First-principles data

Na2MnSnI6 [R3]; LDA; maximum site-projected spin moment 4.180 μB
Zr2GaSb3 [P-4m2, #115]; optB88-vdW; calculated E_gap 0.00 eV